Calculated properties

compound & space group & case & theory & remark & substitutional energy [eV] \\
\hline
Cd$_2$SeTe & Pmc2$_1$, No. 26 & S$_{Se}$ defect, substitution level 1/8 & r2SCAN meta-GGA & - & -0.1 \\
InAl2C & P63/mmc & Zn substituting for In, 1 in 8 & r2SCAN meta-GGA & - & 0.2 \\
Mg2SiO4 & P-3m1 & Pd substituting for Si, 1 in 6 & r2SCAN-L & doubtful: it includes the strain energy of another functional's geometry & 9.1 \\
CaCuW$_2$O$_8$ & P$\bar{1}$, No. 2 & P$_{O}$ defect (site 4 of 4), substitution level 1/32 & DFT (PBEsol) & - & 4.7 \\
InGaZnO$_4$ & R3m, No. 160 & Mg$_{In}$ defect, substitution level 1/4 & DFT (PBEsol) & - & -0.3 \\
Ti6Ir7Al16 & Fm-3m & Hg substituting for Al (13-fold site), 1 in 16 & TM & doubtful: it includes the strain energy of another functional's geometry & 2.2 \\
Ba$_3$SiO & Pnma, No. 62 & S$_{O}$ defect, substitution level 1/8 & r2SCAN meta-GGA & doubtful & 1.6 \\
La$_3$YPt$_8$ & Cm, No. 8 & Ag$_{Pt}$ defect (site 1 of 4), substitution level 1/24 & HSE06 hybrid DFT & - & 1.7 \\
VCoPtPd & I$\bar{4}$m2, No. 119 & Fe$_{Co}$ defect, substitution level 1/8 & BEEF-vdW & doubtful: it includes the strain energy of another functional's geometry & -0.1 \\
RhSbS$_3$ & - & Ni$_{Rh}$ defect in a sheet, substitution level 1/8 & DFT (PBEsol) & - & 0.6 \\
InGaP2 & P-4m2 & Te substituting for P (next to 4 In), 1 in 12 & WC & doubtful: it includes the strain energy of another functional's geometry & 1.1 \\
Cu3SbSe4 & P-43m & Bi substituting for Se, 1 in 16 & r2SCAN+SOC & doubtful: it includes the strain energy of another functional's geometry & 1.1 \\
PdIn & P6/mmm, No. 191 & Tl$_{In}$ defect (site 2 of 2), substitution level 1/18 & HSE06 hybrid DFT & doubtful: it includes the strain energy of another functional's geometry & 0.7 \\
Cd2SnO4 & Pbam & Ca substituting for Sn, 1 in 4 & MACE-MPA-0 (machine-learned potential) & - & 0.9 \\
C15 TaCr$_2$ & - & Mn$_{Ta}$ defect, substitution level 1/8 & DFT (PBEsol) & - & 1.1 \\
Ta3TiVC5 & R3m & Hf substituting for Ta (site 3 of 3), 1 in 12 & DFT (PBEsol) & doubtful: the cell's symmetry or starting geometry may have kept it from a lower structure & -0.6 \\
BaAg2BSe4 & I-42m & Al substituting for B, 1 in 4 & DFT (PBEsol) & - & -1.6 \\
Hf$_3$ZrC$_2$N$_2$ & R3m, No. 160 & B$_{C}$ defect (next to 3 Hf and 3 Zr), substitution level 1/8 & r2SCAN+D3(BJ) & - & 1.0 \\
Mg6CdZnO8 & Cmmm & Ca substituting for Mg (site 2 of 2), 1 in 12 & DFT (PBEsol) & - & 0.1 \\
Sc$_4$C$_3$ & I$\bar{4}$3d, No. 220 & Rh$_{Sc}$ defect, substitution level 1/16 & HSE06 hybrid DFT & - & 2.3 \\
2H-NbS$_2$ & - & Cl$_{S}$ defect, substitution level 1/16 & SevenNet-l3i5 (machine-learned potential) & doubtful: it includes the strain energy of another functional's geometry & -0.5 \\
In$_3$GaP$_3$As & Amm2, No. 38 & Zn$_{Ga}$ defect, substitution level 1/4 & DFT-LDA & doubtful: it includes the strain energy of another functional's geometry & 0.8 \\
Cs$_2$Hg$_3$Sn$_2$S$_8$ & P$\bar{1}$, No. 2 & Ga$_{Hg}$ defect (3-fold site), substitution level 1/6 & DFT-LDA & doubtful: it includes the strain energy of another functional's geometry & -0.4 \\
4Ha-TaSe$_2$ & - & Ru$_{Ta}$ defect (site 1 of 3), substitution level 1/16 & optB86b-vdW & doubtful: it includes the strain energy of another functional's geometry & 0.8 \\